Computed values

Q: What does LAK on r2SCAN geometries give for 4H-SiC:Mn (P63mc, 1.56% of Si sites, [Mn] = 7.6×10²⁰ cm⁻³) (periodically repeated neutral dopants, k site coordinated by 4 C, r2SCAN lattice constants of the pristine host, site symmetry 3m, no SOC) (remark: not checked against measurements; another form is close in energy, and other methods may prefer it)?
A: The theoretical mean energy of the second-lowest majority-spin Mn d level in the gap (above the valence band edge) is 1.67 eV, the theoretical bottom of the second-lowest majority-spin Mn d level in the gap (above the valence band edge) is 1.59 eV, the theoretical top of the second-lowest majority-spin Mn d level in the gap (above the valence band edge) is 1.73 eV, the filling of the second-lowest majority-spin Mn d level in the gap is 0.0 % and the share on Mn of the second-lowest majority-spin Mn d level in the gap is 54 %.